Simulation summary

pristine (010) facet of Pnma NiSi (smallest lattice constant b), surface Ni atom (bonded to H and 5 Si, and to Si of the adsorbate; 0.2 Å above the adsorbate-free surface's top heavy atom) beside intact adsorbed SiH3(NMe2), coverage 0.89 per nm² by r2SCAN ΔSCF on r2SCAN+rVV10 geometries (remark: its lab check passed, but had no case like this; the thin slab distorts; the surface is metastable, as it has a lower form; its calibration, in a metal, may not carry over) -> core-level Ni 2p3/2 binding energy (from the Fermi level, calibrated to one measured line) 853.28 eV